Calculated properties

crystal & space group & functional & result \\
\hline
Cl1 H2 Lu1 O2 & P2$_{1}$/m & r2SCAN and r2SCAN+rVV10 & electronic part of the relative permittivity (ε$_{el}$) 3.37; lattice contribution to the static dielectric constant 5.86; RI 1.83; birefringence 0.076; R (below E$_{g}$) 0.087; clamped-ion polarisability 7.10 Å³ per formula unit \\
N3 P1 Sr2 & Cmce & HSE & electronic part of the relative permittivity (ε$_{el}$) 4.49; RI 2.12; birefringence 0.035; R (below E$_{g}$) 0.129; clamped-ion polarisability 11.1 Å³ per formula unit \\
Co1 Ga1 Se8 V3 & R3m & r2SCAN and PBEsol+U & electronic part of the relative permittivity (ε$_{el}$) 18.1; lattice contribution to the static dielectric constant 1.29; RI 4.26; birefringence 0.084; R (below E$_{g}$) 0.384; clamped-ion polarisability 54.2 Å³ per formula unit \\
Cu5V2O10 & P21/c & HSE & electronic part of the relative permittivity (ε$_{el}$) 4.55; RI 2.13; birefringence 0.144; R (below E$_{g}$) 0.131; clamped-ion polarisability 25.8 Å³ per formula unit \\